Compound & System & Functional & Remark & Result \\
\hline
CHOH adsorbate on Rh(211) precovered with ethylcyclopentadienyl at an areal density of 1.7 nm⁻² & periodic surface cell of 1.78 square nanometres & rev-vdW-DF2 & this method missed its lab check on clean surfaces & formation energy w.r.t. CH$_4$(g) + H$_2$O(g) + H$_2$(g) 0.68 eV \\
CH2C(CH2)NCHCHN adsorbed on Al-terminated NiAl(100) & - & RPBE//rev-vdW-DF2 & the same calculation in rev-vdW-DF2 missed its lab check & formation energy w.r.t. CH$_4$(g) + NH$_3$(g) + H$_2$(g) 5.51 eV \\
a-In-Al-O (In:Al = 2:1) containing an H_i defect & mean across sites, E$_F$ at CBM, reservoir ½H$_2$ & HSE06 & a learned potential made the glass; not checked against measurements & defect formation energy E^f[X^q] for q = +1 -0.61 eV; q = -1 formation energy (hydride-only data for q = -1) 0.97 eV \\
F at an interstitial site in amorphous In-Ga-Zn oxide (In:Ga:Zn = 1:1:2 at. ratio) & site where it relaxes to a fluoride ion in the -1 charge state, F coordinated to Zn (2.01 Å) and In (2.15 Å), Fermi level at the CBM, relative to ½F$_2$ & HSE06 (relaxed in HSE06) & a learned potential made the glass; not checked against measurements; one site in one model; includes a lasting rearrangement of the glass & defect formation energy E^f[X^q] for q = -1 -3.59 eV \\
interstitial H atom near the interface of HfO$_2$ with GaAs(110) & 0.2 Å into the GaAs from interface 2, the lower (110) face of GaAs against HfO2, bonded to 1 O at charge +1, bonded to 2 Hf at charge -1, Fermi level at the VBM of GaAs, against H2 molecules & HISS & one site in one model; not checked against measurements & E^f (q = +1) -0.14 eV; E^f (q = 0) 1.57 eV \\
V_Si near the nitrided SiO$_2$/4H-SiC interface on the polar faces & 6.4 Å into the 4H-SiC from interface 2, the C face, (000-1), of 4H-SiC against nitrided SiO2, at a site bonded to 4 C, Fermi level at the VBM of 4H-SiC, against Si & HISS & one site in one model; the defect moves or rebonds away from this site; not checked against measurements & E^f (q = +2) 4.25 eV; E^f (q = +1) 5.76 eV; E^f (q = 0) 8.06 eV \\
Al(N(CH3)2)(EtCp) adsorbed on Al/Ru-terminated RuAl(110) & - & optB88-vdW//rev-vdW-DF2 & the same calculation in rev-vdW-DF2 missed its lab check; an adsorbate's ring lies on the surface, and has nearly left its metal; some starts fell apart, so it may be short-lived & formation energy taking Al(s), CH$_4$(g), NH$_3$(g) and H$_2$(g) as the reference states 5.36 eV \\
CH3CHI adsorbed on Ru(0001) precovered with 5.9 CH3 per nm² & 1.02 nm² cell & optB88-vdW//rev-vdW-DF2 & the same calculation in rev-vdW-DF2 missed its lab check on clean surfaces; an adsorbed state may be short-lived & formation energy w.r.t. CH$_4$(g) + HI(g) + H$_2$(g) 0.96 eV; shift in adsorption energy vs. the clean surface (positive if weaker) -1.04 eV \\
single silicon vacancy near the boundary between SiO$_2$ and (001) Si$_{0.5}$Ge$_{0.5}$ epitaxially strained to Si & 4.9 Å from interface 1 on the Si$_{0.5}$Ge$_{0.5}$ side, 2×Ge + 2×Si neighbours, ε$_F$ at the Si$_{0.5}$Ge$_{0.5}$ VBM, vs. Si & HSE06 & one site in one model; the defect moves or rebonds away from this site; not checked against measurements & E^f (q = -3) 4.78 eV \\
interstitial H near the interface of Hf$_{0.5}$Zr$_{0.5}$O$_2$/SiO$_2$ on Si(001) & 0.7 Å into the amorphous SiO2 from interface 2, the first interface of SiO2 with Hf0.5Zr0.5O2, bonded to 1 O at charge +1, bonded to 1 Hf + 1 Zr at charge -1, Fermi level at the VBM of Si, against H2 molecules & HISS & one site in one model; its depth differs with its charge; not checked against measurements & E^f (q = -1) 0.90 eV \\
Ir(C2H4)2Cp adsorbed on Ir(100) & - & optB88-vdW//rev-vdW-DF2 & the same calculation in rev-vdW-DF2 missed its lab check & formation energy (against Ir(C2H4)2Cp(g)) -1.54 eV; formation energy E$_f$ with respect to solid iridium and gaseous CH$_4$ and H$_2$ 9.21 eV \\
V_O near the a-Al$_2$O$_3$/β-Ga$_2$O$_3$($\bar{2}$01) interface & 3.4 Å into the amorphous Al2O3 from interface 1, at a site bonded to 3 Al, Fermi level at the VBM of β-Ga2O3, against O2 molecules & HSE06 & one site in one model; not checked against measurements & E^f (q = +1) 2.14 eV; E^f (q = 0) 5.77 eV \\